amorphous SiO$_{2}$ with 4.1 Si-CH$_{3}$ groups/nm², surface O atom (bonded to Si, and to Hf of the adsorbate; 0.5 Å below the adsorbate-free surface's top heavy atom) beside reacted HfCl4 (split into Cl3Hf (on O) and Cl (on Si)), adsorbate coverage of 0.69 per nm² by r2SCAN+rVV10 (remark: one small patch, and a learned potential made the glass; other products may be lower) → internuclear distance of the oxygen-silicon bond 1.64 Å, surface–adsorbate O–Hf bond length 1.89 Å
the gas-phase reaction LaCl2 → LaCl + Cl by ωB97M(2)//PBE0-D3(BJ) (remark: not checked against measurements; a ground state's spin is unsure) → bond-breaking enthalpy at 298 K 502.0 kJ/mol